1. Bi2InTl in Pmma, no. 51, Mg_In defect, 25% Mg: RPBE density of electronic states g(E) within roughly 0.4 eV on either side of the Fermi level 0.498 states/eV per atom
2. rocksalt rubidium bromide in Fm-3m, no. 225, (110) facet, 7.4 Å film: r2SCAN EA 1.28 eV
3. β-GaInO3, (001) facet, 11.8 Å film: TPSS (remark: doubtful: it includes the strain energy of another functional's geometry) surface energy σ 1.37 J m⁻²
4. CN2Nb2Ti in I4mm, no. 107, V_Ti^{0} defect, 30-atom cell, from the pure elements: PBE energy of formation 2.82 eV
5. FeNiSnZn in P4mm, no. 99: PBE (remark: without LO-TO splitting) ω_max(Γ) 208 cm-1
6. D022 niobium trialuminide, Mn_Nb defect, 20% Mn: PBEsol density of electronic states g(E) within roughly 0.4 eV on either side of the Fermi level 0.190 states/eV per atom, spin polarization near E_F 6.47 %, net spin magnetisation per cell 1.958 μ_B, largest on-site spin moment 2.098 μ_B
7. CRu2Si in P21, no. 4, (100) facet, 8.8 Å film: PBE density of electronic states g(E) within roughly 0.2 eV on either side of the Fermi level 0.524 states/eV per atom
8. Ga4AlAs5 in Cm, (010) surface, 4.1 Å film: AM05 (remark: doubtful: it includes the strain energy of another functional's geometry) surface energy σ 0.53 J m⁻²